Within MACE-MPA-0 (machine-learned potential), cadmium phosphide [Ia-3] is found to have a formation energy per atom of -0.1 eV per atom. When Cd3P2 (P42/nmc) is measured, the formation enthalpy is -113 kJ/mol (298 K). Within MACE-MPA-0+D3(BJ) (machine-learned potential), YSi2NbO8 [I-4m2] is found to have a C44 of 73.80 GPa, a polycrystalline Poisson's ratio ν (Hill average) of 0.322, a polycrystalline longitudinal sound velocity of 8.205 km s⁻¹, a S-wave velocity of the polycrystalline material of 4.203 km s⁻¹ and a Debye temperature derived from elastic moduli of 623.8 K. Within LAK, beta-tin [I4_1/amd] is found to have a ρ0λ within the basal plane of 8.611 10⁻¹⁶ Ω m² and a ρ × λ parallel to the c axis of 10.39 10⁻¹⁶ Ω m². SrMg2N2 [P-3m1] was studied in DFT-PBE, where its εs equals 19.